Calculated properties

Q: What does r2SCAN+rVV10 give for Ag2ZnGeTe4 (I-4, tetragonal)?
A: The bulk modulus is 49 GPa.

Task: estimate the r2SCAN, for the best-conducting or the mean polarisation result for CsYAgTe3 (Cmcm, orthorhombic).
Answer: energy of the lowest plasmon for the best-conducting or the mean polarisation 1.61 eV

Task: estimate the r2SCAN meta-GGA result for Sc2CBr (R-3m, rhombohedral).
Answer: formation energy -1.18 eV/atom

Task: estimate the DFT (PBEsol) result for half-Heusler MgAgAs.
Answer: formation energy -0.31 eV/atom

Q: What does r2SCAN+rVV10 give for TeOBr2(010) (Imm2, orthorhombic)?
A: The surface energy is 0.11 J/m2.

Task: estimate the r2SCAN+U result for CoFe3(PO4)4 (Pm, monoclinic).
Answer: bulk modulus 61 GPa

Q: What does r2SCAN meta-GGA give for CaZnO2 (Cmc2_1, orthorhombic)?
A: The formation energy is -2.36 eV/atom.

Q: What does r2SCAN meta-GGA give for Mg2Rh2B (Immm, orthorhombic)?
A: The density is 6.17 g/cm³, the cohesive energy is 4.68 eV/atom and the states at Fermi level is 0.21 per eV per atom.

Task: estimate the r2SCAN meta-GGA result for ZnHf2S4 (Fd-3m, cubic).
Answer: volume 20.1 Å³/atom

Q: What does r2SCAN meta-GGA give for ScCoAlSi (Cmc2_1, orthorhombic)?
A: The phonon-limited resistivity at 300 K along the best direction in r2SCAN is 14.77 μΩ cm, the ratio of the highest to the lowest resistivity by direction in r2SCAN is 2.60, the phonon-limited resistivity at 77 K by Ziman's formula in r2SCAN is 2.58 μΩ cm, the rise of the phonon-limited resistivity with temperature at 300 K in r2SCAN is 0.390 % per K, the Drude lifetime of the electrons at 300 K in r2SCAN is 14.0 fs and the plasma energy in r2SCAN is 3.76 eV.

Task: estimate the AMSET without the carriers' screening of phonons (r2SCAN's bands fitted to HSE06's, with spin-orbit coupling) result for anti-La2O3-type Mg3Sb2.
Answer: share of polar phonons in the pure crystal's scattering of holes at 600 K 96 %, ratio of the best axis's peak power factor with holes at 600 K by AMSET to the worst axis's at that doping 3.4, peak power factor with holes at 600 K by AMSET along the best axis 10.6 μW/(cm K²), conductivity with 10¹⁹ holes per cm³ at 600 K by AMSET 53 S/cm and mobility with 10¹⁹ holes per cm³ at 600 K by AMSET 33 cm²/(V s)

Task: estimate the DFT (PBEsol) result for Bi2O3 (P-421c) (remark: without LO-TO splitting).
Answer: highest zone-center phonon frequency 603 cm-1

Q: What does r2SCAN+rVV10 give for AgHCl2 (R3m, rhombohedral)?
A: The density is 3.45 g/cm³, the energy above competing phases is 66 meV/atom and the cohesive energy is 2.62 eV/atom.

Task: estimate the r2SCAN meta-GGA result for Na7CN2 (P-3m1, trigonal).
Answer: formation energy -0.23 eV/atom

Task: estimate the r2SCAN+rVV10 result for NbRhGe (Pnma, orthorhombic).
Answer: free path beyond which half of the heat is carried at 300 K by the Boltzmann equation in r2SCAN 77.4 nm and share of the heat-carrying phonons' scattering that is by four-phonon collisions at 300 K by the Boltzmann equation in r2SCAN 2.2 %

Task: estimate the r2SCAN's bands fitted to HSE06's (with spin-orbit coupling) result for InS (Pnnm, orthorhombic) (temperature: 300, bands: hse06, carriers: electrons, doping: 19).
Answer: band gap of the bands used, in HSE06 with spin-orbit coupling 2.20 eV